r2SCAN predicts that NaLiO2 (P3m1) has an electron effective mass of 0.77 electron masses.
TPSS gives InGa3Se2S2 (P3m1) an electron effective mass of 0.14 electron masses.
rVV10 predicts that ScAlBN3 (P-3m1) has a volume of 13.4 Å³ per atom.
PBE predicts that a sheet of Bi2SeTe2 (-1% uniaxial strain in its plane, at right angles to a shortest lattice vector) has a mean distance to the nearest neighbour of 3.037 Å, a height between the outermost atoms of 7.467 Å, a shortest distance from Bi to its first shell of neighbours of 2.893 Å, a longest distance from Bi to its first shell of neighbours of 3.278 Å and a transverse strain in the plane of 0.292 %.
PBE gives NbN (Fm-3m) a formation energy of -0.99 eV per atom. Experiment gives NbN (phase not stated) a formation enthalpy of -59 kcal/mol (298 K).
vdW-DF-cx predicts that KSrHfBiO6 (F-43m) (+1.5% biaxial strain in the (111) plane) has a calculated smallest direct gap of 0.847 eV.
PBE predicts that tetragonal perovskite SrZrO3 has an energy relative to the Pm-3m structure of -33.99 meV/atom.
PBE predicts that Co4GeSi3 (R3) (+1% uniaxial strain along [11-20]) has a lattice constant c of 7.797 Å, a density of 7.165 g/cm³, a mean distance to the nearest neighbour of 2.337 Å, a shortest distance from Co to its first shell of neighbours of 2.321 Å, a longest distance from Co to its first shell of neighbours of 2.816 Å and a mean transverse strain of -0.273 %.
GW (G0W0 from PBEsol) predicts that HfZrO4 (P-4m2) (+2.25% shear strain between [110] and [001]) has a calculated smallest direct gap of 6.055 eV.
HSE03 gives In8SeSTe6 (Cmm2) (at 1 GPa) a calculated band gap of 0.00 eV.
LAK predicts that B1 CdS has a transverse speed of sound in a polycrystal of 2.434 km/s and an elastic Debye temperature of 291.3 K. Experimentally, CdS (P63mc) has a transverse speed of sound of 1.8 km/s (300 K) and a Debye temperature of 215 K (from elastic constants, low-temperature limit, T = 0).
PET-OMAD-S+D3(BJ) (machine-learned potential) gives Al4P3As (Amm2) a volume of 20.5 Å³ per atom.
HSE06@PBE gives an ultrathin sheet of AgNbCl6 a calculated smallest direct gap of 3.160 eV.
PBE predicts that AlGa3Sb4 (P-43m) (-2.4% biaxial strain in the (110) plane) has a volume of 29.1 Å³ per atom.
rigid-ion Morse (force field) predicts that Mg2ZnO3 (I4/mmm) (+0.75% biaxial strain in the (001) plane) has an energy relative to the unstrained cell of 1.045 meV/atom and a mean in-plane stress, positive in tension of 2.340 GPa.
r2SCAN predicts that Cd3ZnS4 (Cm) (+2.4% uniaxial strain along [100], other dimensions held) has a calculated band gap of 1.62 eV.